DFT results

We ran DFT (r2SCAN) on a Zn atom (bonded to 4 O; 2.75 Å from the defect) at interstitial H (charge -1; as a hydroxyl; nearest metals Zn at 2.4 Å, Zn at 2.4 Å, In at 2.6 Å, Zn at 2.7 Å and Zn at 2.7 Å) in amorphous multicomponent oxide with In, Ga and Zn cations in a mole ratio of 1:3:6 (remark: such values missed their lab check; a learned potential made the glass; metals trap two of the electrons, and in HSE06 such forms are almost never as stable as charge +1) and found that its quadrupole coupling C_Q of ⁶⁷Zn is 25.2 MHz and its field-gradient asymmetry η is 0.44. When a Zn atom (bonded to 4 O; 3.45 Å from the defect) at interstitial H (charge +1; as a hydroxyl; nearest metals Zn at 2.4 Å, Zn at 2.6 Å, Zn at 2.6 Å, In at 2.7 Å and In at 2.8 Å) in a-InZnO (In:Zn = 1:2) is calculated with LAK on r²SCAN geometries (remark: such values missed their lab check; a learned potential made the glass), the quadrupole coupling C_Q of ⁶⁷Zn is 22.5 MHz. When a Zn atom (bonded to 4 O; 3.20 Å from the defect) at interstitial H (charge +1; as a hydroxyl; nearest metals Zn at 2.4 Å, In at 2.7 Å, In at 2.7 Å, Zn at 2.8 Å and In at 2.9 Å) in amorphous In-Zn oxide (In:Zn = 2:1) is calculated with HSE06 on r²SCAN geometries (remark: such values missed their lab check; a learned potential made the glass; includes a lasting rearrangement of the glass), the quadrupole coupling C_Q of ⁶⁷Zn is 25.2 MHz. We ran LAK on r²SCAN geometries on a Zn atom (neighbours O at 1.91, 1.93 and 1.99 Å; H at 1.66 Å; nearest metal Zn at 2.74 Å; 1.66 Å from the defect) at an O vacancy holding one H (charge -1; as H on metal; the missing O was bonded to 2 In and 2 Zn; nearest metals Zn at 1.5 Å, Zn at 2.1 Å, In at 2.5 Å, In at 2.5 Å and In at 2.9 Å) in amorphous multicomponent oxide with In, Ga and Zn cations in a mole ratio of 2:1:1 (remark: such values missed their lab check; a learned potential made the glass; it may ionize in a larger cell; metals trap two of the electrons, and in HSE06 such forms are almost never as stable as charge +1; includes a lasting rearrangement of the glass; the sign means little, as η is near 1) and found that its quadrupole coupling C_Q of ⁶⁷Zn is 6.5 MHz and its field-gradient asymmetry η is 0.96.